First-principles data

Task: estimate the rev-vdW-DF2 result for SiH3SiH2* on Cl-precovered Mo(110), 5.3 Cl nm⁻² (surface cell area 1.12 nm²) (remark: the layer rearranges into a higher form than its reference, and a lower one may exist; an adsorbate has partly split; an adsorbed state may be short-lived).
Answer: d_min(Si–Mo), adsorbate Si to surface Mo 2.53 Å, d_min(H–Mo), adsorbate H to surface Mo 1.85 Å, largest Si-H bond length inside the adsorbate 1.85 Å and silicon–silicon bond length in the adsorbate 2.82 Å